Calculations on gaseous [AlFCl2]2 with PBE0-D3(BJ) yield an Al-F bond distance, center to ligand of 1.808 Å, an Al-Cl bond distance, center to ligand of 2.065 Å, an intrinsic atomic orbital (IAO) charge of the central Al atom of 1.23 e, a Bader charge of the central Al atom of 2.50 e and a distance between the two central atoms of 2.763 Å.
Calculations on polar orthorhombic (Pca21) ZrO2 with Ce on 6.25% of the cation sites ((111) film at +3% biaxial strain, one quasi-random Zr30Ce2O64 cell, uniform polarization reversal through the tetragonal structure) with r2SCAN+rVV10 (remark: this method missed its lab check; probably an upper bound; the tetragonal structure is distorted; real films switch at far lower fields) yield a forward intrinsic coercive field (maximum-slope estimate from the switching path) of 9.7 MV/cm and an intrinsic coercive field for backward switching, from the steepest slope of the energy path of 5.1 MV/cm.
Calculations on the CH2NH/Ru(10-11) adsorption system with detailed balance with unit sticking on r2SCAN+rVV10//rev-vdW-DF2 (remark: the same calculation in rev-vdW-DF2 missed its lab check on binding energies) yield a log10(k_des/s⁻¹) at 200 °C of -10.7, a log10(k_des/s⁻¹) at 300 °C of -5.7 and a log10(k_des/s⁻¹) at 400 °C of -2.2.
Calculations on the reaction ZnCl2(PMe3)* + PMe3(g) → ZnCl2(PMe3)2* at a top Zn atom (originally bonded to 3 O) on ZnO(10-10) (wurtzite, P6_3mc, bare surface) (periodic surface cell, 1.34 nm² in area) with RPBE//r2SCAN+rVV10 (remark: not checked against measurements; a state may be metastable) yield an energy of reaction for ligand uptake of -0.12 eV.
With r2SCAN+rVV10, we obtain for the etch step (*O)3SiF + HCl(g) + H2O(g) → (*O)2SiClF + *OH + H2O(g) (HCl breaking the Si-O back bond, with H2O as the proton's relay) on α-cristobalite SiO2(101) with 4.9 single silanols per nm² (1.63 nm² cell) a ΔE_ZPE of the transition state vs. separated reactants of 0.21 eV, an E_coads(with ZPE) − E_coads(without ZPE) for both molecules before reaction of 0.15 eV and a zero-point energy correction to the reaction energy from separated reactants to separated products of 0.13 eV.
With ωB97M(2)//PBE0-D3(BJ), we obtain for the gas-phase reaction Ru(EtCp)(dmpd) + H2O → Ru(dmpd)(OH) + EtCpH (dmpd: 2,4-dimethylpentadienyl) (remark: not checked against measurements) a ΔH_rxn at 298 K of 253.7 kJ/mol.
With HSE06-D3(BJ)//r2SCAN+rVV10, we obtain for the etch step (*Si)3Si(CH3) + H2O(g) + H2O(g) → (*Si)3Si(OH) + CH4(g) + H2O(g) (H2O replacing CH3, with a second H2O as the proton's relay) on Si(111), with one CH3 on each top Si atom (1.15 nm² cell) (remark: r2SCAN+rVV10 missed its lab check on barriers) an E(TS) − E(adsorbed reactants) of 3.44 eV, a ΔE_TS vs. isolated reactants of 2.99 eV and a reverse activation barrier with respect to the adsorbed final state of 4.17 eV.
Calculations on the reaction O-H* + HfCp(NMe2)3 → O-Hf(C5H5)(NMe2)2* + HNMe2 (first ligand exchange) on hydroxylated monoclinic-phase HfO2 (-111), OH site density 2.3 per nm² terminal plus 2.3 per nm² bridging (slab model with a 1.31 nm² lateral cell) with r2SCAN+rVV10 (remark: not checked against measurements; includes a rearrangement after desorption; other bonds change too) yield an energy of desorption of the gaseous product of -0.26 eV.
Calculations on the gas-phase reaction Ir(MeCp)(chd) → Ir(MeCp) + chd (chd: 1,3-cyclohexadiene) with a collision-limit estimate on ωB97M(2)//PBE0-D3(BJ) with Lindemann falloff (remark: not checked against measurements; the products need a change of spin) yield a common logarithm of an upper bound to k in s⁻¹ at 300 °C, N2 bath gas at 100 Pa of -24.4.
Calculations on the gas-phase electron–CH2ClBr collision process yielding the CH2Cl⁺ fragment ion, a neutral Br atom and 2 free electrons with r2SCAN-D4//ωB97X-D3(BJ) yield a thermochemical threshold at 0 K of 11.52 eV.
Calculations on La-doped layered hexagonal GaN (16.7% of cation sites, layers held flat) (in-plane lattice fixed to that of wurtzite (0001) at +1% biaxial strain, one Ga40La8N48 special quasirandom structure) with DFT (r2SCAN) (remark: not checked against measurements) yield an energy relative to the wz film of 412.0 meV per formula unit.
Calculations on N occupying the oxygen site in amorphous 1:1:4 In-Ga-Zn oxide (O site originally coordinated by Ga (1.84 Å), two Zn (1.99 and 2.25 Å) and In (2.18 Å)) with DFT (r2SCAN) (remark: a learned potential made the glass; not checked against measurements, and a related check on crystals missed; one site in one model) yield a (-/+) charge transition level above the VBM of 0.30 eV.
Calculations on N on O's site next to N on O's site in InGaZnO4 in P2/m (Ga and Zn ordered in rows, charge +1, Ci but nearly C2h symmetry, local vibrational mode: the 2nd highest of 3 found about its light atoms) with DFT (r2SCAN) (remark: its lab check passed, but had no case like this; the defect has a further local mode, which wasn't calculated) yield a ¹⁴N → ¹⁵N isotope shift of the harmonic frequency with both defect N atoms substituted of -14.1 cm^-1.
With r2SCAN+rVV10, we obtain for a free-standing (110) film of 8 cation layers cut from zinc blende (F-43m) GaN (bare slab, Miller indices for a 4.5 × 4.5 × 4.5 Å cell) (remark: the same calculation in HSE06 missed its lab check; the k-mesh can miss a band edge) an average bulk-referenced IP of the two surfaces of 6.16 eV.
Calculations on beta-AlLi in Fd-3m (monocrystalline with (001) top facet, current flow in the plane of that facet and normal to [110], zero surface specularity) with r2SCAN + a Boltzmann size-effect model (remark: not checked against measurements; its bulk resistivity comes from a calculation that missed its lab check) yield a square-wire resistivity at 295 K and 5 nm linewidth of 120 μΩ cm, a square-wire resistivity at 295 K and 10 nm linewidth of 80.9 μΩ cm and a square-wire resistivity at 295 K and 20 nm linewidth of 60.0 μΩ cm.
With rev-vdW-DF2 with HSE06 band edges, we obtain for In on Ge's site in zinc-blende GeSi in F-43m (with the pure elements as reservoirs) (remark: not checked against measurements) a formation energy with the Fermi level at midgap of 1.23 eV and a stable charge state q at midgap E_F of -1 e.
Calculations on the gas-phase DEA reaction TiHF3 + e⁻ → TiF3⁻ + H with PBE0-D3(BJ)//ωB97X-D3(BJ) (remark: not checked against measurements) yield a thermochemical threshold at 0 K of 1.37 eV.
With scalar-relativistic r2SCAN, we obtain for a two-atom system of uncharged Tc and Hf in free space (lowest-energy electronic solution found) a HOMO level at 0.8 Å separation of -2.49 eV, a HOMO level at 0.9 Å separation of -2.68 eV, a HOMO level at 1 Å separation of -2.77 eV, a HOMO level at 1.1 Å separation of -2.84 eV, a HOMO level at 1.2 Å separation of -2.93 eV and a HOMO level at 1.3 Å separation of -3.07 eV.
Calculations on Fe at an interstitial site in GeAsSe in Pnna with r2SCAN+rVV10 (remark: a lower state may be missing) yield an unpaired-electron count n_unp at a net charge of +2 of 4, an unpaired-electron count n_unp at a net charge of +1 of 3, an unpaired-electron count n_unp at a net charge of 0 of 2, an unpaired-electron count n_unp at a net charge of -1 of 1, an unpaired-electron count n_unp at a net charge of -2 of 0.0 and an unpaired-electron count n_unp at a net charge of -3 of 3.
Calculations on interstitial H in W in Pm-3n (most stable site, H taken from H2 gas) with PBEsol on rescaled r2SCAN geometries yield a heat of solution without zero-point correction of 0.33 eV and a ZPE-corrected solution energy (ZPE from r2SCAN) of 0.44 eV.
With r2SCAN+rVV10 + transition-state theory with a kT/h prefactor, we obtain for Si DB with Si_2O backbonding near the HfO2/Si(001) interface (0.6 Å into the Si from interface 2, the lower (001) face of Si against HfO2, total charge 0, reaction: Si• + H2 → Si-H + H) (remark: one path at one site in one model; the released atom ends up bonded, not free; the same calculation in HSE06 missed its lab check) an order of magnitude, log10(k/s⁻¹), of the forward rate with zero-point vibrational energy correction at 125 °C of 6.5, an order of magnitude, log10(k/s⁻¹), of the forward rate with zero-point vibrational energy correction at 400 °C of 9.4, a log10(k_rev/s⁻¹) with zero-point energy correction at 125 °C of 6.0 and a log10(k_rev/s⁻¹) with zero-point energy correction at 400 °C of 9.0.
With r2SCAN-D4//PBE0-D3(BJ), we obtain for the gas-phase reaction SiH3(NEt2) + NH3 → SiH2(NH2)(NEt2) + H2 (remark: not checked against measurements; the barrier from the reactants' complex may be much higher) a one-step barrier height in enthalpy at 298 K with respect to the free reactants of 125.8 kJ/mol.
With rev-vdW-DF2, we obtain for Al(CH3)2BrCl* decomposition to Al(CH3)BrCl* + CH3* on an Al-terminated γ-TiAl(110) slab (remark: this method missed its lab check; a lower path, on which other bonds change too, may exist) an E_TS − E_IS, with the adsorbed reactant as initial state of 1.10 eV.
Calculations on gaseous GaH2Cl⁺ (doublet, cation of: chlorodihydridogallium) with ωB97X-D3(BJ) yield a zero point energy (ZPE) of 0.322 eV.
With DFT (PBEsol), we obtain for interfacial Ag in the Mo(110)/Ti-TiN(111) coincidence interface (Ti-terminated TiN) (one solute per 0.98 nm² of interface, lattice-matched at 14:13 surface cells with a 0.8° twist, mismatch strain of 0.2% and -2.7% taken up by TiN) (remark: not checked against measurements; an idealized interface, with no sites tried inside the TiN) a minimum segregation energy over all sites, relative to a substitutional site in bulk Mo (negative if bound) of -0.68 eV.
With r2SCAN+rVV10, we obtain for the polar Pca2₁ phase of HfO2 with 12.5 cat.% Yb and compensating vacancies on 3.12% of O sites (stress-free, one Hf28Yb4O62 SQS, homogeneous ferroelectric reversal along the tetragonal-mediated path) (remark: not checked against measurements) a ΔE_sw (switching barrier) of 38.8 meV per formula unit, an energy of the polarization-reversed state with respect to the starting state, for a fixed dopant arrangement of 32.4 meV per formula unit and a c-axis spontaneous polarization, half the polarization change on switching of 39.0 μC/cm².
Calculations on the N-for-O substitution in amorphous In-Zn oxide with 2 In to every 1 Zn (site: O, original bond lengths: O–Zn 2.07 and 2.10 Å, O–In 2.17 and 2.32 Å) with HISS (remark: a learned potential made the glass; not checked against measurements, and a related check on crystals missed; one site in one model) yield a (-/+) charge transition level below the CBM of 0.69 eV and a (-/+) charge transition level above the VBM of 2.09 eV.
Calculations on the bond scission of adsorbed CHCHCHC that gives CCHCHC* and H* on rhodium (211) with rev-vdW-DF2 (remark: not checked against measurements) yield a surface reaction energy ΔE, each adsorbate in its own cell of -0.11 eV.
Calculations on Al replacing Nb at the coherent twin interface with (112) twin plane in Nb in Im-3m (after in-plane rigid-body translation from the ideal configuration) with DFT (r2SCAN) yield a Bader charge of Al at the site nearest the fault plane of -0.21 e, a d_min(Al–X) at the site nearest the fault plane, X = any neighboring atom of 2.83 Å, a Bader charge on Al in the bulk-like region far from the fault of -0.27 e, a distance between Al and its closest neighboring atom, far from the fault of 2.871 Å and a relaxation volume far from the fault of -2.5 Å³.
Calculations on rutile-phase TiO2 containing 1 Y and 1 Sb in place of Ti atoms per 8 formula units (lowest-energy config. found, stress = 0, SG C2/m, ideal rutile axes a ≤ b) with r2SCAN+rVV10 (remark: this method missed its lab check; functionals disagree on whether it's polar; undoped rutile TiO2 comes out much too soft) yield a soft-mode frequency along the a axis of 17 cm^-1, a soft phonon frequency for polarization along b of 17 cm^-1, a frequency of the soft mode polarized along c of 69 cm^-1, a soft-mode dielectric strength normalised to the sum over all polar phonons (E ∥ a) of 0.54, a b-axis soft-mode contribution normalized to the b-axis ionic dielectric constant of 0.54 and a soft-mode share of the c-axis lattice permittivity of 0.81.
Calculations on a F-for-O substitution adjacent to the O vacancy in α-Al2O3 in R-3c (charge 0, spin 1/2, about C1 symmetry, nucleus: O with 4 Al at 1.84 to 1.98 Å, 3.79 Å from the atom with the most spin) with r2SCAN on HSE06 geometries yield a ¹⁷O NQCC of 2.35 MHz and an integrated spin magnetization in the atom's Voronoi volume of 0.020 electrons.
With DFT (r2SCAN), we obtain for S at the Rh/β-Si3N4 coincidence phase boundary, (111) plane of Rh against (0001) plane of β-Si3N4 (solute occupying the most open Rh site, one per 1.56 nm², surface cells matched 25:3, rotated by 30°, Si3N4 strained 2% and 2%) (remark: not checked against measurements; an idealized interface, with no sites tried inside the Si3N4) a dopant or impurity segregation energy, bulk Rh substitutional site as zero (negative if trapped) of -1.44 eV.